Simulation summary

Compound & Space group & Method & Refractive index anisotropy (Δn) & Index of refraction (n) \\
\hline
Cs$_2$NaGaSb$_2$ & Ibam & r2SCAN, of the electrons alone, at long wavelengths & 0.574 & 2.699 \\
LaBiO2Se & Cmcm & r2SCAN, of the electrons alone, at long wavelengths & 0.130 & 2.686 \\